At the r2SCAN+U level, ZnNi3(P2O7)2 (#14) shows an average Bader charge of Zn of 1.48 e, an average Bader charge of Ni of 1.43 e, an average Bader charge of P of 3.88 e and an average Bader charge of O of -1.52 e.

At the r²SCAN level, Ta2VCr3 (#166) shows an average Bader charge of Ta of 0.60 e, an average Bader charge of V of 0.32 e and an average Bader charge of Cr of -0.51 e.

According to r²SCAN, Ti4Ru5Ge (#123) has an average Bader charge of Ti of 1.46 e, an average Bader charge of Ru of -1.22 e and an average Bader charge of Ge of 0.25 e.

At the r²SCAN level, CaLa3Pt2 (#26) shows an average Bader charge of Ca of 1.27 e, an average Bader charge of La of 1.17 e and an average Bader charge of Pt of -2.39 e.

According to r2SCAN+rVV10, ZnCl2·3H2O (#2) has an average Bader charge of Zn of 1.32 e, an average Bader charge of O of -1.22 e, an average Bader charge of H of 0.62 e and an average Bader charge of Cl of -0.68 e.

At the r²SCAN level, EuTiSbO6 (#149) shows an average Bader charge of Eu of 2.23 e, an average Bader charge of Ti of 2.36 e, an average Bader charge of Sb of 3.07 e and an average Bader charge of O of -1.28 e.

According to r²SCAN, SrAu5Ge2 (#71) has an average Bader charge of Sr of 1.50 e, an average Bader charge of Au of -0.44 e and an average Bader charge of Ge of 0.34 e.

According to r²SCAN, CsPTeO5 (#2) has an average Bader charge of Cs of 0.91 e, an average Bader charge of P of 3.85 e, an average Bader charge of Te of 2.47 e and an average Bader charge of O of -1.45 e.

At the r²SCAN level, La3YRu8P8 (#123) shows an average Bader charge of La of 1.59 e, an average Bader charge of Y of 1.76 e, an average Bader charge of Ru of -0.24 e and an average Bader charge of P of -0.58 e.

At the r²SCAN level, Al3TiN4 (#221) shows an average Bader charge of Al of 2.53 e, an average Bader charge of Ti of 1.87 e and an average Bader charge of N of -2.37 e.

At the r²SCAN level, Sr2ZnF6 (#14) shows an average Bader charge of Sr of 1.73 e, an average Bader charge of Zn of 1.47 e and an average Bader charge of F of -0.82 e.

According to r²SCAN, Pd8SbTe2 (#12) has an average Bader charge of Pd of -0.15 e, an average Bader charge of Sb of 0.63 e and an average Bader charge of Te of 0.29 e.